DFT results

Task: estimate the r2SCAN meta-GGA result for a complex of P at a substitutional site and a H interstitial in diamond-cubic Ge (space group Fd$\bar{3}$m, cubic) (in its lowest form at each charge).
Answer: lowest principal value of the force dipole tensor at defect charge q = 0 (positive when it dilates the crystal) -0.5 eV, intermediate principal elastic dipole component, charge 0 (sign convention: positive = expansive) -0.5 eV and maximum eigenvalue of the elastic dipole tensor P$_{ij}$ for q = 0 (positive = expansive) 4.6 eV